{"formula": "orthorhombic NbV₂C", "sg": "Cmcm", "xc": "PET-OMat-S (machine-learned potential)", "formation energy [eV/atom]": -0.36}
{"formula": "orthorhombic Ta₄Pd₅Pt", "sg": "Cmmm", "xc": "DFT-r2SCAN", "formation energy [eV/atom]": -0.40}
{"formula": "monoclinic HgTl₂PbCl₄", "sg": "C2/m", "xc": "DFT-PBEsol", "formation energy [eV/atom]": -0.91}
{"formula": "CaNiGe", "sg": "P4/nmm", "xc": "DFT-HSE06", "volume [Å³/atom]": 19.5}
{"formula": "hexagonal La₂Ni₂GaAs", "sg": "P-6m2", "xc": "vdW-DF3-opt2", "calculated band gap [eV]": 0.00}
{"formula": "orthorhombic ordered In₀.₇₅Al₀.₂₅N", "sg": "Amm2", "xc": "DFT-PBEsol", "calculated smallest direct gap [eV]": 0.176}
{"formula": "As2Se3", "sg": "Pnma", "xc": "DFT-HSE06", "calculated smallest direct gap [eV]": 1.355, "expt.": "As2Se3 (phase not stated): smallest direct gap = 2.2 eV (single crystal, optical absorption and photoconduction)"}
{"formula": "Rb2ZrCl6", "sg": "R-3", "case": "+3.6% biaxial strain in the (11-20) plane", "xc": "HSE06+D3(BJ)", "remark": "without LO-TO splitting", "highest zone-center phonon frequency [cm-1]": 333}
{"formula": "orthorhombic Cd₂Al₂O₅", "sg": "Ima2", "xc": "DFT-r2SCAN", "mean electron effective mass [m_e]": 0.29}
{"formula": "monoclinic CaMg₃Se₄", "sg": "Cm", "case": "at 1 GPa", "xc": "HSEsol", "calculated smallest direct gap [eV]": 2.661}
{"formula": "cubic Zr₆InZn", "sg": "Pm-3", "xc": "SevenNet-l3i5 (machine-learned potential)", "formation energy [eV/atom]": -0.16}
{"formula": "tetragonal NaGaSe₂", "sg": "I-42d", "xc": "B1WC", "calculated band gap [eV]": 2.80}
{"formula": "tetragonal Cu₄Sb", "sg": "I4/m", "xc": "MACE-MPA-0 (machine-learned potential)", "lowest optical phonon at the zone centre (negative if imaginary) [cm⁻¹]": 97.84}
{"formula": "rhombohedral MgCd₂Zn₄O₇", "sg": "R3m", "xc": "DFT-HSE06", "calculated smallest direct gap [eV]": 1.689}
{"formula": "CoMoCu", "sg": "P4/nmm", "case": "on the lattice of TiMoCu", "xc": "DFT-r2SCAN", "density of states within about 0.2 eV of the Fermi level [states/eV per atom]": 0.756}
{"formula": "wurtzite BP", "sg": "P63mc", "case": "+1.5% biaxial strain in the (11-20) plane", "xc": "DD-r²SCANH", "calculated band gap [eV]": 1.75, "expt.": "unstrained BP (F-43m): band gap = 2.0 eV (298 K)"}